DFT results

formula, space group, case, theory, remark, result
atomic selenium adsorbed on suspended monolayer 2H-WSe₂ subjected to 4% equibiaxial tension, -, -, r2SCAN+rVV10, not checked against measurements, binding energy of the free neutral atom to the sheet (positive if bound) 1.32 eV
amorphous indium gallium zinc oxide with an atomic ratio of In:Ga:Zn = 5:1:3, -, "O atom (bonded to 2 In and 1 Zn; 2.81 Å from the defect) at interstitial H (charge -1; as H on metal; nearest metals In at 2.0 Å, In at 2.0 Å, Zn at 2.4 Å, Zn at 2.8 Å and In at 3.6 Å)", LAK on r2SCAN geometries, such values missed their lab check; a learned potential made the glass; usually not the lowest form at this charge, ¹⁷O quadrupole coupling C_Q (eQV_zz/h) 5.37 MHz
a-HfO₂ slab with 6.7 surface OH per nm², -, "full inhibitor layer of tris(dimethylamino)(methyl)silane (bound by SiMe(NMe2)3 + H* → SiC5H15N2* + C2H7N), surface cell area 1.19 nm², 1.7 molecules nm⁻²", ωB97M-V//r2SCAN+rVV10, r2SCAN+rVV10 missed its lab check on layers' densities and losses; one patch of a glass that a learned potential made; this layer may not form, mean reaction energy per molecule -1.50 eV; reaction energy for reinstating the most weakly bound molecule in the layer -1.58 eV
extra H atom at an interstitial site near the amorphous HfO₂/amorphous InGaZnO₄ interface, -, "d = 5.8 Å from interface 2 into a-InGaZnO₄, bonding: 1 O (q = +1), 1 O (q = -1)", TASK, one site in one model; shallow levels aren't counted, stable charge state across the a-InGaZnO₄ band gap 1 e
clean Mo(110) compared with amorphous SiO₂ with an OH density of 4.1 nm⁻², -, "initial uptake of tricarbonyl(cycloheptatriene)molybdenum after the inhibitor pyridine (100 Pa; a layer with a one-molecule gap in each cell wherever it stays), precursor pressure at the surface 10 Pa", transition-state theory on optB88-vdW//r2SCAN+rVV10 (no better than guessing on published processes), "r2SCAN+rVV10 missed its lab check on sticking probabilities; first steps on ideal surfaces, not a film's selectivity; one patch of a glass that a learned potential made; the limits are for a further step that takes 1 s or no time; the slab has a lower form; this approach missed its lab check on selectivity; uptake on Mo(110) is rough; uptake on SiO2 may be too low", lower bound on log10(r_uptake on Mo(110) / r_uptake on SiO₂) at 150 °C -16.1; lower bound on log10(r_uptake on Mo(110) / r_uptake on SiO₂) at 250 °C -11.6; lower bound on log10(r_uptake on Mo(110) / r_uptake on SiO₂) at 350 °C -10.1; upper limit of log10 of the uptake rate on Mo(110) over that on SiO₂ at 150 °C -12.4; upper limit of log10 of the uptake rate on Mo(110) over that on SiO₂ at 250 °C -8.0; upper limit of log10 of the uptake rate on Mo(110) over that on SiO₂ at 350 °C -4.9
"Mo(110) surface, no adsorbates or surface termination groups", -, "reaction AlMe* → Al* + Me* (further dissociation; following AlMe3 → AlMe2* + Me* and then AlMe2* → AlMe* + Me*; the grafted Al is bonded to four Mo of the surface), surface cell area 1.12 nm²", transition-state theory on RPBE//r2SCAN+rVV10, not checked against measurements, log10(k/s⁻¹) at 100 °C -2.4; log10(k/s⁻¹) at 200 °C 0.6; log10(k/s⁻¹) at 300 °C 2.5; log10(k/s⁻¹) at 400 °C 3.9
hafnium incorporated at one Si lattice site 0.4 Å beneath the TaSi₂(101̄2) surface (Si-terminated), -, -, rev-vdW-DF2, this method missed its lab check on pure metals, energy to replace one silicon atom with hafnium using the elemental solids as reservoirs 0.85 eV; E_segr from a like site at 4.2 Å depth to this site (negative if exothermic) -0.67 eV
bare W(110), -, "ordered monolayer of the alkyne C6H10 (R-C≡CH → RCC* + ½ H2, R = butyl), 4.72 molecules per nm², 1 per cell", BEEF-vdW on rev-vdW-DF2 geometries, this kind of calculation missed its lab check; such changes were mostly too negative, Φ_coated − Φ_uncoated -1.05 eV
hydrogenated amorphous silicon carbon nitride (SiCN:H) with 21 at.% H (model composition Si₄₆N₃₂C₂₆H₂₈), -, "one H2O molecule, static, min.-energy site, 1 cell, d(center–nearest atom) = 2.05 Å in pristine glass, min. contact d(H···H) = 2.00 Å", r2SCAN+rVV10, "the glass is a bond-switching model; for the intact gas, which may also react with the glass", highest harmonic eigenfrequency of the guest with the glass immobilised 3690 cm-1; 2nd highest harmonic vibrational wavenumber of the guest in the rigid glass 3580 cm-1; harmonic vibrational frequency of the guest's 3rd highest mode with the glass atoms frozen 1620 cm-1; 4th highest guest harmonic frequency in the frozen-host approximation 500 cm-1; 5th highest guest harmonic frequency in the frozen-host approximation 450 cm-1; 6th highest guest harmonic frequency in the frozen-host approximation 410 cm-1
polar orthorhombic (Pca21) ZrO₂, -, "-1% biaxially strained (111) film, homogeneous polarization reversal, O ions traversing the metal planes, Pbcm path", GGA-PBEsol, the same calculation in r2SCAN+rVV10 missed its lab check; real films switch at far lower fields, "homogeneous-switching coercive field from the path's steepest slope, forward 14.2 MV/cm; theoretical intrinsic coercivity from the steepest slope of the polarization-reversal path, backward 14.2 MV/cm"
V_O near the interfaces of SiO₂ on polar-terminated GaN, -, "SiO₂/GaN interface #1 (Ga-polar, (0001)), 5.8 Å on the amorphous SiO₂ side, bonded to 2 Si, EF at the valence-band top of GaN, O₂ molecules as reference", HSE, one site in one model; not checked against measurements, ΔHf (q = 0) 5.94 eV
"7.6×10²⁰ cm⁻³ Bi-doped SiC (polytype 3C, F-43m, C-site dopant fraction 1.56%)", -, "periodic dopants in the neutral charge state, lattice vectors of the r2SCAN-relaxed undoped host, spin-orbit effects omitted", LAK on r2SCAN geometries, not checked against measurements, host-core-aligned shift of the conduction band minimum (CBM) with doping -0.123 eV; CBM spectral weight 96 %; projection of the CBM state onto Bi 2.1 %
gaseous C2H5⁻, -, "singlet, anion of: ethyl radical", ωB97X-D3(BJ), more diffuse functions might bind the anion more; the ion is at best metastable, sum of Hirshfeld atomic charges in the CH₂ group -0.72 e; sum of Hirshfeld atomic charges in the CH₃ group -0.28 e
O_Rh defect 2.2 Å below the Rh(111) surface, -, O does not stay on-site when relaxed, r2SCAN+rVV10 on rescaled rev-vdW-DF2 geometries, the same calculation in rev-vdW-DF2 missed its lab check on pure metals; the slab may have a lower magnetic state, O_Rh defect formation energy with chemical potentials from gas-phase H₂O minus H₂ for O and the elemental solid for Rh 3.42 eV; E_segr from a like site at 4.3 Å depth to this site (negative if exothermic) -0.31 eV
gas-phase elimination of an atomic fluorine anion from ClF₄⁻ to leave ClF₃, -, -, ωB97M-V//ωB97X-D3(BJ), not checked against measurements, dissociation energy D_0 2.47 eV
Cu, Fm-3m, Mn on Cu's site at the top of the slip by 1/6[11-2] on (111), r²SCAN, not checked against measurements, "E_seg at the site nearest the fault plane, negative for binding -0.032 eV; change in fault energy per 1% of sites, estimated for a dilute random solid solution -1.6 mJ/m²"